First-principles data

1. β-Cu2BaS2: HSEsol formation enthalpy -1.17 eV atom⁻¹
2. LiThRhSn (space group F-43m): r²SCAN formation enthalpy -0.75 eV atom⁻¹
3. Pb4Pt (space group P4/nbm, No. 125): the RPA on formation and cohesion (on PBEsol's orbitals) formation energy in the random phase approximation -0.14 eV atom⁻¹
4. Cr3Fe3O8 (space group Pmma, No. 51): r2SCAN+U theoretical density 5.02 g/cm^3, energy relative to competing phases 6 meV per atom
5. Ti4O5 (space group I4/m, No. 87): r2SCAN+U K0 180 GPa
6. Cr5O8 (space group R-3m, No. 166): r²SCAN cell volume per atom 10.3 Å^3/atom
7. BiK3O4 (space group Pmn2_1, No. 31): PBE theoretical density 3.37 g/cm^3, energy relative to competing phases 6 meV per atom, E_coh 3.50 eV atom⁻¹
8. L21 AlVCo2: PBE formation enthalpy -0.42 eV atom⁻¹